At the HISS level, Al-site Zn near the a-Al2O3/a-InGaZn4O7 interface (5.2 Å into the amorphous Al2O3 from interface 1, at a site bonded to 4 O) (remark: one site in one model; shallow levels aren't counted) shows a q(E_F = E_VBM), a-InGaZn4O7 of 1 e and a stable defect charge for the Fermi level at the bottom of the conduction band of amorphous InGaZn4O7 of -1 e.